an O vacancy with added 2 F near the interface of amorphous HfO2 on amorphous In2O3, 0.0 Å into the amorphous HfO2 from interface 1
functional: DFT (r2SCAN)
remark: one site in one model; a lower structure may be missing; includes a wider rearrangement of the stack; not checked against measurements
EB (bound if positive) relative to 2 separate interstitial F atoms at 5.1 Å in a-HfO2, for EF = E_VBM(a-In2O3): 3.66 eV
binding energy, positive = bound, referenced to 2 separate F interstitial atoms 5.1 Å into the amorphous HfO2, at EF = E_mid(a-In2O3): 3.66 eV
dissociation energy into 2 separate interstitial F atoms 5.1 Å into amorphous HfO2 (positive if bound), Fermi level at the conduction band minimum of amorphous In2O3: 3.66 eV